ZrMoGa3 (C2/m) by r2SCAN => ρ_calc 7.99 g/cm3, formation energy ΔEcp relative to the most competing phases 40 meV atom⁻¹, cohesive energy 4.39 eV/atom, Fermi-level density of states 0.37 per eV per atom
Zr3BN5 (Pbam) by r2SCAN => mean atomic volume 12 Å³/atom
Zr2TiN4 (Pnma) by r2SCAN => ρ_calc 5.89 g/cm3, formation energy ΔEcp relative to the most competing phases 84 meV atom⁻¹, cohesive energy 6.72 eV/atom
MoRh2Cu (P6_3/mmc) by r2SCAN => net magnetization 0.0 Bohr magnetons per atom
Ca2Sc2O5 (P21/m) by r2SCAN => ΔHf -3.6 eV/atom
Cs2EuO2 (P-1) by r2SCAN => mean atomic volume 35 Å³/atom
Mn2MoO6 (P4_2/mnm) by r2SCAN+U => calculated Eg (direct) 1.31 eV
LiLaSe2 (R-3m), (10-17)-oriented surface by r2SCAN => E_surf 0.4 J/m2